At the HSE06 level, H_i point defect near the interface of a-HfO$_2$ on a-In$_2$O$_3$ (0.9 Å from interface 2 in a-HfO$_2$, bonded to 1 O for q = +1 and to 2 In for q = -1) (remark: one site in one model; one charge is only metastable; not converged with the cell's size; this method missed its lab check) shows an E(+1/-1) − E$_V$, with E$_V$ of amorphous In$_2$O$_3$ of 3.92 eV, an E$_C$ − E$_t$ (+1/-1, a-In$_2$O$_3$) of -1.88 eV, an E(+1/-1) − E$_V$, with E$_V$ of amorphous HfO$_2$ of 3.93 eV and an E$_C$ − E$_t$ (+1/-1, a-HfO$_2$) of 1.63 eV.